crystal & symmetry & system & method & Sc EFG V$_{zz}$ [10²¹ V/m²] & asymmetry parameter of the electric field gradient at the scandium site & absolute value of C$_{Q}$ for ⁴⁵Sc [MHz] & highest nuclear quadrupole resonance frequency of ⁴⁵Sc [MHz] \\
\hline
Sc$_{4}$Ir$_{7}$Si$_{6}$ & Im$\bar{3}$m, No. 229 & element: Sc & DFT-r2SCAN & 7.39 & 0.00 & 39.30 & 8.42 \\